DFT results

Task: estimate the PBEsol result for Fe$_{5}$Al$_{3}$B$_{2}$ (P4/mbm).
Answer: density of states within about 0.4 eV of the Fermi level 0.910 states/eV per atom, spin polarisation near the Fermi level -57.15 % and largest spin moment on one atom 0.840 μB

Task: estimate the PBEsol result for a neutral vacant O site (next to 1 Ru and 1 Ti) in Ba$_{2}$TiRuO$_{6}$ (P4/mmm) (supercell size: 40 atoms).
Answer: density of states within about 0.4 eV of the Fermi level 0.388 states/eV per atom

Task: estimate the r2SCAN+rVV10 result for Co on the Ni site (5-fold site) in La$_{2}$PtNi$_{3}$As$_{4}$ (C222) (site fraction 1/9).
Answer: density of states within about 0.4 eV of the Fermi level 0.478 states/eV per atom

Task: estimate the LDA result for a neutral vacant vanadium site in NbVF$_{6}$ (Fm-3m) (supercell size: 32 atoms) (remark: not the ground state).
Answer: density of states within about 0.4 eV of the Fermi level 0.398 states/eV per atom, spin polarisation near the Fermi level -30.26 %, net spin moment of the cell 7.001 μB and largest spin moment on one atom 2.401 μB

Q: What does LDA give for ZrS (P4/nmm)?
A: The density of states within about 0.4 eV of the Fermi level is 0.621 states/eV per atom.

Task: estimate the WC result for α-RhBi$_{2}$.
Answer: density of states within about 0.4 eV of the Fermi level 0.365 states/eV per atom

Q: What does r2SCAN+D3(BJ) give for Br on the S site (site 4 of 4) in Ta$_{2}$NbWS$_{8}$ (Pmm2) (site fraction 1/32)?
A: The density of states within about 0.4 eV of the Fermi level is 0.459 states/eV per atom.

Task: estimate the PBEsol result for Ga on the Sn site in La$_{3}$Pd$_{2}$NiSn$_{3}$ (P31m) (site fraction 1/9).
Answer: density of states within about 0.4 eV of the Fermi level 0.407 states/eV per atom